formula & symmetry & case & theory & result \\
\hline
Ti4VGe3 & I4/mcm & - & DFT-r2SCAN & lattice constant a 9.908 Å; lattice constant c 5.004 Å; density 6.223 g/cm³; mean distance to the nearest neighbour 2.580 Å; shortest distance between two atoms 2.502 Å \\
tetragonal ZrPt$_{12}$In$_3$ & P4/mmm & - & DFT-r2SCAN & lattice constant a 4.019 Å; lattice constant c 16.04 Å \\
monoclinic ZrAl$_3$ & C2/m & - & DFT-r2SCAN & lattice constant a 5.654 Å; lattice constant b 5.654 Å; lattice constant c 9.063 Å \\
monoclinic Zr$_5$C$_3$Sn$_2$ & C2/m & - & DFT-r2SCAN & lattice constant a 5.846 Å; lattice constant b 3.376 Å; lattice constant c 17.42 Å \\
Pd8Zn2P & P4/mmm & - & DFT-r2SCAN & lattice constant a 3.879 Å; lattice constant c 10.72 Å \\
tetragonal Ag$_2$CdSnSe$_4$ & I$\bar{4}$2m & Te-on-Se substitution (Te$_{Se}$), 1/20 substitution & DFT-HSE06 & lattice constant a 6.040 Å; lattice constant c 12.52 Å; mean distance from the doped site to its 4 nearest neighbours 2.778 Å; change in volume per atom 0.968 % \\
trigonal ordered Sn$_{0.6}$Ge$_{0.4}$Se$_2$ & P$\bar{3}$m1 & Ga-on-Sn substitution (Ga$_{Sn}$) (site 2 of 2), 1/9 substitution & rVV10 & lattice constant a 3.920 Å; lattice constant c 28.18 Å; mean distance from the doped site to its 6 nearest neighbours 2.687 Å; change in volume per atom -1.566 % \\
rhombohedral La$_6$RhCo & R$\bar{3}$ & - & DFT-r2SCAN & lattice constant a 6.870 Å; lattice constant c 19.90 Å \\
Au3SnSb2 & I4/mmm & - & DFT-r2SCAN & lattice constant a 4.018 Å; lattice constant c 17.27 Å \\
tetragonal Mn$_5$FeNi$_4$ & P4/m & - & DFT-r2SCAN & lattice constant a 6.593 Å; lattice constant c 2.867 Å; density 7.533 g/cm³; mean distance to the nearest neighbour 2.523 Å; mean distance from Fe to its 8 nearest neighbours 2.543 Å \\
NbRh3 & Pm-3m & Ca substituting for Nb, 12.5% Ca & DFT-r2SCAN & lattice constant a 3.880 Å; mean distance from the doped site to its 12 nearest neighbours 2.819 Å; change in volume per atom 1.090 % \\
tetragonal Ta$_5$Ru$_3$ & P4/mmm & Nb-on-Ta substitution (Nb$_{Ta}$) (site 3 of 3), 1/20 substitution & DFT-r2SCAN & lattice constant a 3.177 Å; lattice constant c 12.93 Å; mean distance from the doped site to its 14 nearest neighbours 2.976 Å; change in volume per atom 0.075 % \\